We ran PBEsol on r²SCAN geometries on Os substituting for Si (OsSi) in RhSi (Pnma, #62) (chemical-potential range limited by precipitation of the pure elements or by vacancies forming spontaneously, without other compounds as competing phases) (remark: not checked against measurements) and found that its Os impurity formation energy in the Rh-rich limit, referenced to bulk Os is 2.90 eV and its Os impurity formation energy in the Si-rich limit, referenced to bulk Os is 4.67 eV.
When interstitial Ti in Nb2N (P-31m) is calculated with PBEsol on r²SCAN geometries (remark: not checked against measurements), the Ti defect formation energy (reference: elemental bulk Ti) is 5.96 eV.
We ran r²SCAN on interstitial I in TaN (P-62m) (most stable site, I takes a site of N and pushes that atom out, I next to 5 Ta and 5 N, host Ta/N displaced off the lattice sites, I taken from HI with release of H2) (remark: not checked against measurements; the small cell strains the interstitial, raising its energy) and found that its dissolution energy neglecting zero-point vibrations is 12.91 eV and its zero-point-corrected energy of solution ΔE_sol is 12.95 eV.
When interstitially incorporated Rh in amorphous ZrO₂ (charge state +1, EF at midgap, averaged over the lowest-energy site of each cell) is calculated with DD-PBE0 on r²SCAN geometries (remark: not checked against measurements; a learned potential made the glass), the solution energy relative to an isolated Rh atom is -3.45 eV.
We ran PBEsol on r²SCAN geometries on In substituting for Zr (InZr) in ZrSi₂ (Cmcm, #63) (chemical-potential range limited by precipitation of the pure elements or by vacancies forming spontaneously, without other compounds as competing phases) (remark: not checked against measurements) and found that its In impurity formation energy in the Zr-rich limit, referenced to bulk In is 5.19 eV and its In impurity formation energy in the Si-rich limit, referenced to bulk In is 2.91 eV.
We ran optB86b-vdW on r²SCAN geometries on interstitial Li in NbC (Fm-3m) (remark: not checked against measurements) and found that its Li defect formation energy (reference: elemental bulk Li) is 3.82 eV.
We ran optB86b-vdW on r²SCAN geometries on Cd on N's site in NbN (P-6m2) (remark: not checked against measurements; a structure wasn't relaxed in its final electronic state) and found that its defect formation energy of dissolved Cd, chemical potentials set by bulk Cd and N₂ is 12.43 eV.
When Be substituting for Ru (BeRu) in Al₃Ru₂ (I4/mmm, #139) is calculated with optB86b-vdW on r²SCAN geometries (remark: not checked against measurements), the solution energy of Be relative to bulk Be and bulk Ru is 1.89 eV.
We ran RPBE on r²SCAN geometries on interstitially incorporated K in amorphous W₆₄B₂₀N₁₆ (inserted into the largest voids, then relaxed, average over sites) (remark: not checked against measurements; a learned potential made the glass) and found that its formation energy in the K-rich limit (bulk K reference) is 4.72 eV.
We ran PBEsol on rescaled r²SCAN geometries on Br bound to the Co vacancy in AlCo (Pm-3m, #221) (Br with 8 Al and 6 Co neighbors, including Co vacancy formation, chemical potentials from gaseous Br₂ for Br and the pure element for Co) (remark: not checked against measurements; run without spin, though r2SCAN would give the crystal moments) and found that its dissolution energy neglecting zero-point vibrations is 5.18 eV and its solution energy with zero-point vibrational energy (ZPVE) evaluated at the r2SCAN level is 5.20 eV.
We ran r²SCAN on an extra Rh atom in amorphous TiSi2O6 (charge +3, Fermi level at mid-gap, mean over cells' lowest sites) (remark: not checked against measurements; a learned potential made the glass) and found that its formation energy in the Rh-rich limit (bulk Rh reference) is 3.32 eV and its solution energy relative to an isolated Rh atom is -2.09 eV.
When an extra V atom in amorphous MoN (relaxed from the largest voids, mean over sites) is calculated with PBEsol on r²SCAN geometries (remark: not checked against measurements; a learned potential made the glass), the formation energy in the V-rich limit (bulk V reference) is -1.34 eV.
We ran r²SCAN on Cu on Si's site in Ni2Si (Pnma) (rich limits set by the pure elements or spontaneous vacancies, ignoring other compounds) (remark: not checked against measurements) and found that its Cu impurity formation energy in the Ni-rich limit, referenced to bulk Cu is -0.18 eV and its Cu impurity formation energy in the Si-rich limit, referenced to bulk Cu is 1.40 eV.
We ran PBEsol on rescaled r²SCAN geometries on vacancy-trapped iodine in Mo (Im-3m, #229) (I coordination: 14 Mo, incl. E_f(vacancy), I source: HI, H₂ released) (remark: not checked against measurements) and found that its dissolution energy neglecting zero-point vibrations is 2.83 eV and its solution energy with zero-point vibrational energy (ZPVE) evaluated at the r2SCAN level is 2.85 eV.
When Pt substituting for Si (PtSi) in Ni₃Si (Pm-3m, #221) is calculated with PBEsol on r²SCAN geometries (remark: not checked against measurements), the solution energy of Pt relative to bulk Pt and bulk Si is 2.89 eV.
We ran r²SCAN on Sn on Ta's site in Ta2C (P-3m1) (remark: not checked against measurements) and found that its solution energy of Sn relative to bulk Sn and bulk Ta is 3.38 eV.
When O bound to the Si vacancy in CoSi₂ (Fm-3m, #225) (O neighboring 1 Si and 2 Co, vacancy creation included, reference states: O₂(g) for added O, elemental silicon for removed Si) is calculated with r²SCAN+rVV10 on rescaled r²SCAN geometries (remark: not checked against measurements), the dissolution energy neglecting zero-point vibrations is 0.89 eV and the solution energy with zero-point vibrational energy (ZPVE) evaluated at the r2SCAN level is 0.93 eV.
We ran HSE06 on r²SCAN geometries on interstitially incorporated Ir in amorphous Si₂N₂O (charge state +1, EF at midgap, averaged over the lowest-energy site of each cell) (remark: not checked against measurements; a learned potential made the glass; the guest binds to a flaw of the glass in some cells) and found that its solution energy relative to an isolated Ir atom is -2.81 eV.
We ran r²SCAN on interstitially incorporated Y in amorphous TiN (inserted into the largest voids, then relaxed, average over sites) (remark: not checked against measurements; a learned potential made the glass; an estimate, as the glass settled further at some sites) and found that its formation energy in the Y-rich limit (bulk Y reference) is -0.29 eV.
We ran r²SCAN on interstitially incorporated K in amorphous Y₂Si₂O₇ (charge state +1, EF at midgap, averaged over the lowest-energy site of each cell) (remark: not checked against measurements; a learned potential made the glass; the glass settled further in some cells) and found that its formation energy in the K-rich limit (bulk K reference) is -2.03 eV and its solution energy relative to an isolated K atom is -2.88 eV.
We ran PBEsol on r²SCAN geometries on Cr substituting for Mo (CrMo) in Mo₂N (I4₁/amd, #141) (remark: not checked against measurements; the host's order may not be its lowest; the perfect host can distort, which makes this less sure; may not be converged with the cell's size) and found that its solution energy of Cr relative to bulk Cr and bulk Mo is 0.00 eV.